Crystal & Method & q$_{ads}$ (Bader) [e] & Work function change upon adsorption at one adsorbate per 1.19 nm² [eV] & top harmonic vibrational frequency of the adsorbed species [cm⁻¹] \\
\hline
CCO/Ir(100) adsorption system & rev-vdW-DF2 & -0.36 & -0.13 & 2090 \\